First-principles data

When ZnGe2O5 (Cmcm) is calculated with SevenNet-l3i5 (machine-learned potential), the elastic Debye temperature is 501.3 K.
When MgNi4S8 (R-3m) is calculated with r²SCAN (remark: doubtful), the density of states within about 0.4 eV of the Fermi level is 0.484 states/eV per atom.
When the v_Se (q = 0) defect in Mg2Cd2S3Se (Cmmm) (-1% biaxial strain in the (010) plane ({001} in the parent tetragonal cell), 32-atom supercell) is calculated with LDA, the computed widest gap near the Fermi level is 0.820 eV and the computed gap between filled and empty levels is 0.820 eV.
When the (100) surface of MoFeP (Pnma) (8.8 Å film) is calculated with MACE-MPA-0 (machine-learned potential), the surface energy is 2.72 J/m2.
When the Si_In defect in InS (P6_3/mmc) (sublattice concentration 1/16) is calculated with LDA (remark: doubtful: it includes the strain energy of another functional's geometry), the substitution energy is 1.24 eV.
When Li4Ga4Al2SnGe (Cm) is calculated with GGA-PBEsol, the energy of formation is -0.19 eV/atom.
We ran r²SCAN+SOC on the (11-20) face of TiHfCN (R3m) (d_slab = 4.7 Å) and found that its work function is 3.48 eV.
When a neutral Si-on-C antisite in SiC (P63/mmc) (36-atom cell, Si-rich) is calculated with SCAN (remark: doubtful: it includes the strain energy of another functional's geometry), the defect formation energy is 6.01 eV.
We ran GGA-PBEsol on In2GaAl2P5 (Cm) and found that its hole mass (harmonic mean over directions) is 0.244 m_e and its energy of mixing from Ga3Al2P5 and In3Al2P5 in the Cm structure is 10.83 meV/atom.
When Si substituting for N in wurtzite AlN (P63mc) (1 in 18) is calculated with mBJ, the computed widest gap near the Fermi level is 2.188 eV and the computed gap between filled and empty levels is 0.000 eV. In the lab, undoped AlN (adamantine, P63mc) shows a band gap of 6.2 eV (300 K).
When the (001) face of Te (Pm-3m) (d_slab = 12.8 Å) is calculated with GGA-PBE, the density of states within about 0.2 eV of the Fermi level is 0.566 states/eV per atom.
When the (100) face of Ag2CuSn (Pmn2_1) (d_slab = 6.9 Å) is calculated with GGA-PBEsol, the surface energy is 0.85 J/m2.